First-principles data

r2SCAN meta-GGA run on Mg3Sc4Al (P4/mmm) finished: electronic DOS in a window of about ±0.4 eV centered on the Fermi energy = 0.832 states/eV per atom
AM05 run on Ge6C (R3m), neutral Ge vacancy (site 8 of 12), 42-atom cell finished: electronic DOS in a window of about ±0.4 eV centered on the Fermi energy = 0.182 states/eV per atom
r2SCAN meta-GGA run on Cu5AsSe6 (C2/m), point defect v_Se (q = 0) (site 2 of 2), 36-atom cell finished: electronic DOS in a window of about ±0.4 eV centered on the Fermi energy = 0.446 states/eV per atom
v2-sregTM run on Sn4As3S (Cmmm) (remark: doubtful: the cell's symmetry or starting geometry may have kept it from a lower structure) finished: electronic DOS in a window of about ±0.4 eV centered on the Fermi energy = 0.418 states/eV per atom
HSE06 hybrid DFT run on BaMg2Si2 (I4/mmm), point defect K_Ba, 1 in 5 finished: electronic DOS in a window of about ±0.4 eV centered on the Fermi energy = 0.163 states/eV per atom
PBEsol+SOC run on Ir4In3Sn3 (P2/m) finished: electronic DOS in a window of about ±0.4 eV centered on the Fermi energy = 0.406 states/eV per atom
r2SCAN+rVV10 run on Fe7Co (I4/mmm), neutral Co vacancy, 32-atom cell finished: electronic DOS in a window of about ±0.4 eV centered on the Fermi energy = 0.660 states/eV per atom, spin polarization near the Fermi level = -57.60 %, cell spin magnetic moment = 80.09 μB, maximum local spin moment = 2.888 μB
r2SCAN+rVV10 run on ZrMoSeTe3 (P3m1) finished: electronic DOS in a window of about ±0.4 eV centered on the Fermi energy = 0.324 states/eV per atom
DFT (PBEsol) run on BaCa2Zn2Ga2 (R-3m), point defect v_Ga (q = 0), 28-atom cell (remark: doubtful: the average over energy may be far from the value at the Fermi level itself, and can even change the other way) finished: electronic DOS in a window of about ±0.4 eV centered on the Fermi energy = 0.540 states/eV per atom
r2SCAN meta-GGA run on Sr7Ag3 (P63mc), Li substituting for Ag, 16.7% Li finished: electronic DOS in a window of about ±0.4 eV centered on the Fermi energy = 0.896 states/eV per atom
HSE06 hybrid DFT run on Ge3Bi2Te6 (P1), Al substituting for Ge (site 3 of 3), 1 in 9 finished: electronic DOS in a window of about ±0.4 eV centered on the Fermi energy = 0.156 states/eV per atom
r2SCAN meta-GGA run on PtPdAgGa (P4mm), point defect Zn_Pt, 25% Zn finished: electronic DOS in a window of about ±0.4 eV centered on the Fermi energy = 0.309 states/eV per atom